compound, space group, case, theory, remark, result
trimolybdenum silicide, Pm-3n, "substitutional osmium on the molybdenum site, chemical potentials bounded by the elemental phases or spontaneous vacancy formation, competing compounds not considered", RPBE on r2SCAN geometries, not checked against measurements, dissolution energy of Os from bulk Os (Mo-rich) 0.86 eV; dissolution energy of Os from bulk Os (Si-rich) 0.45 eV
"GaN in the flat-layer P6_3/mmc-type hexagonal structure (planarity imposed), with Zn on 8.33% and Hf on 8.33% of cation sites", -, "-2% biaxial strain relative to the wurtzite phase's (0001) plane, one Ga40Zn4Hf4N48 SQS cell", r2SCAN, not checked against measurements, relative energy with respect to the wurtzite film 543.8 meV per formula unit
SnO2 in non-crystalline form, -, "one He atom, at one cell's bottleneck, in a ring of 4 Sn and 4 O atoms, centred 1.56 Å from the nearest atom of the undisturbed glass, closest contacts He to O 1.96 Å and He to O 1.98 Å", PBE0-D3(BJ) on r2SCAN+rVV10 geometries, not checked against measurements; a learned potential made the glass, "E_TS − E_gas for permeation (TS: highest point of the easiest path through the glass, gas: free-gas reference state) 1.76 eV; diffusion barrier (highest point on the lowest-barrier path through the glass, relative to the lowest-energy site) 1.32 eV"
HZO, P-1, "interstitial platinum atom, ordered alloy", DD-RSH-CAM, -, minimum Pt–O interatomic distance in charge state +4 1.97 Å; minimum Pt–O interatomic distance in charge state +2 1.99 Å; minimum Pt–O interatomic distance in charge state 0 1.98 Å; minimum Pt–O interatomic distance in charge state -2 2.17 Å
fluorinated (001) surface of monoclinic HfO2 with a bridging F coverage of 7.6 nm⁻², -, "C atom (bonded to 3 H and N; one of 2 alike) of intact adsorbed SiMe3(NMe2), adsorbed at an areal density of 0.95/nm²", PBEsol ΔSCF on r2SCAN+rVV10 geometries, "not checked against measurements; one of several forms of this termination; the surface is metastable, as it has a lower form", C 1s BE shift referenced to C attached to 3 H and one N in TMSDMA vapor -0.29 eV
individual W ad-atom on W(110) whose topmost layer has one in four atoms replaced by Au, -, -, PBEsol, not checked against measurements; the added element's arrangement is assumed, adatom migration barrier for hopping in the most favorable direction 1.723 eV
neutral Ge–Si bond hydrolysis in GeH2(SiH3)–SiH3 (SiGe cluster model) in water, -, "microsolvated by 4 additional waters, in pure water, direct adduct-free channel", ωB97M-V/SMD//B3LYP-D4, this method missed its lab check; a structure keeps a stray imaginary mode, electronic energy of the first transition state relative to the separated reactants (2 Ge-O bonds form and Ge-Si breaks) 158.9 kJ/mol
amorphous In-Ga-O with In:Ga = 1:2, -, "O atom (neighbours Ga at 1.90 Å (which has 4 O), Ga at 1.97 Å (5 O), In at 2.20 Å (5 O), In at 2.24 Å (6 O); 2.45 Å from the defect) at an O vacancy holding one H (charge +1; as H on metal; the missing O was bonded to 1 In and 2 Ga; nearest metals Ga at 1.7 Å, In at 2.0 Å, Ga at 2.6 Å, Ga at 3.3 Å and In at 3.4 Å)", HSE06 on r2SCAN geometries, such values missed their lab check; a learned potential made the glass, electric quadrupole coupling constant C_Q of the O-17 nucleus 2.68 MHz; asymmetry parameter η of the electric field gradient tensor 0.79
"a-SiOCN (11 at.% H, Si40O40N18C10H14 supercell)", -, "reaction Si-N + HBr → Si-Br + H-N of one molecule with one Si-N bond, at one 1.69 Å bond picked for a low transition state, with the attacked Si bonded to 2 O and 2 N, and the leaving N to 1 H and 2 Si at angles of 117° and 135° to the bond, in the product", r2SCAN+rVV10, the glass is a bond-switching model; the attacked bond doesn't fully break, d(Si–N) between the attacked and leaving atoms 1.91 Å; Si···Br separation of the attacked centre and the guest molecule's Br 2.26 Å; internuclear distance r from the transferred H to the Br of the attacking molecule 3.94 Å; internuclear distance r from the migrating H to the leaving-group N 1.02 Å
α-cristobalite SiO2(101) surface with 4.9 single silanol groups per nm², -, "band of the antisymmetric deformation of CH3 bonded to Si (6 modes per cell) at the reacting site before the step O-SiMe3* + AlCl3 → O-AlCl2* + SiMe3Cl (earlier: SiMe3(NMe2) binds at O-H and loses NMe2 as HNMe2), slab model with a cell area of 1.6 nm²", r2SCAN+rVV10, such values missed their lab check in r2SCAN+rVV10, intensity-weighted mean harmonic frequency 1456 cm^-1; ν̃_harm with H replaced by ²H 1049 cm^-1
the reaction Nb(CH3)3Cl2* → Nb(CH3)3Cl* + Cl* on Si-terminated NbSi2(10-12) precovered with 5.2 I per nm², -, 1.53 nm² cell, RPBE//rev-vdW-DF2, "the surface itself rearranges; the layer rearranges into a higher form than its reference, and a lower one may exist; it binds differently on the clean surface", "E_TS(covered) − E_TS(clean), both relative to the gas phase 3.35 eV"
Au_5 on clean RuO2(110), -, adsorbed without reacting with the surface, PBEsol, the same calculation in r2SCAN+rVV10 missed its lab check; the slab's magnetism may be an artefact, E(heaped or upright) − E(flat-lying) -0.20 eV